Calculated properties

With PBEsol, we obtain for Ga3InP2Sb2 [C2, monoclinic] a bulk modulus of 62 GPa.

Calculations on AlTiN2 [I41/amd, tetragonal] with PBEsol yield a bulk modulus of 276 GPa.

With SevenNet-0 (machine-learned potential), we obtain for GaLu3N [Pm-3m, cubic] a bulk modulus of 91 GPa.

Calculations on AlGaCdSSe3 [P1, triclinic] with SevenNet-0 (machine-learned potential) yield a bulk modulus of 30 GPa.

With PET-OMat-S (machine-learned potential), we obtain for Al2Cd [Fm-3m, cubic] a bulk modulus of 57 GPa.

Calculations on tantalum arsenide [I41md, tetragonal] (at 8 GPa) with PET-OMAD-S (machine-learned potential) yield a bulk modulus of 215 GPa.

With PBEsol, we obtain for TiIn2CaO6 [R3, rhombohedral] a bulk modulus of 157 GPa.

Calculations on CaScCu2Si2 [P-3m1] with HSE06 yield a bulk modulus of 79 GPa.

Calculations on VCuAl2 [P4/mmm] with PBEsol yield a bulk modulus of 144 GPa.

With PET-OMAD-S (machine-learned potential), we obtain for Ta4Ti [R-3m, rhombohedral] a bulk modulus of 161 GPa.

With PBEsol, we obtain for AgB [R-3m] a bulk modulus of 148 GPa.

Calculations on WCuAl [Imma] with MACE-MPA-0 (machine-learned potential) yield a bulk modulus of 216 GPa.

With GAM, we obtain for ScIrCoIn [F-43m] a bulk modulus of 138 GPa.

Calculations on PdInSn [F-43m] with rev-vdW-DF2 yield a bulk modulus of 81 GPa.

With PET-OMat-S (machine-learned potential), we obtain for Ga2Au3CuCa4 [Cm, monoclinic] a bulk modulus of 53 GPa.

With PBEsol, we obtain for Zn2HgMgSe4 [I-42m, tetragonal] a bulk modulus of 56 GPa.

With PET-MAD-S 1.6 (machine-learned potential), we obtain for HgCaSrP2 [Cmc21, orthorhombic] a bulk modulus of 49 GPa.

Calculations on GaInBAs3 [Imm2, orthorhombic] with PBEsol yield a bulk modulus of 77 GPa.

Calculations on SnCdCu2Se2S2 [Fmm2, orthorhombic] with PBEsol yield a bulk modulus of 68 GPa.

Calculations on Sb4SSeTe4 [Cm, monoclinic] with SevenNet-0+D3(BJ) (machine-learned potential) yield a bulk modulus of 40 GPa.

Calculations on NaInGeO4 [I-4] with SevenNet-l3i5 (machine-learned potential) yield a bulk modulus of 42 GPa.

With PET-OMat-S (machine-learned potential), we obtain for Mg2TaIn [P4/mmm] a bulk modulus of 76 GPa.

With PBEsol, we obtain for SnCa2Se3 [P-3m1, trigonal] a bulk modulus of 53 GPa.

With PBEsol, we obtain for TaPd2 [Cmcm] a bulk modulus of 225 GPa.

With PET-OMat-S+D3(BJ) (machine-learned potential), we obtain for Sr3SeO6 [R-3, rhombohedral] a bulk modulus of 109 GPa.

With PBEsol, we obtain for V2W2CN3 [Pm, monoclinic] a bulk modulus of 333 GPa.

Calculations on SrNa2SiO4 [I-42m, tetragonal] with SOGGA11 (remark: doubtful: it relaxed to a cell whose proportions differ from the given one's by over 8%) yield a bulk modulus of 47 GPa.

With PET-MAD-S 1.6 (machine-learned potential), we obtain for CdZnSr4 [Cmmm, orthorhombic] a bulk modulus of 18 GPa.

With PBEsol, we obtain for Hg2Cd3STe4 [R3m, rhombohedral] a bulk modulus of 44 GPa.

With MACE-MPA-0 (machine-learned potential), we obtain for SnB2TiO6 [R-3, rhombohedral] a bulk modulus of 114 GPa.

With PBEsol, we obtain for barium tritelluride [Cmcm, orthorhombic] a bulk modulus of 18 GPa.

With MACE-MPA-0 (machine-learned potential), we obtain for Al2CTe [I-42d, tetragonal] a bulk modulus of 83 GPa.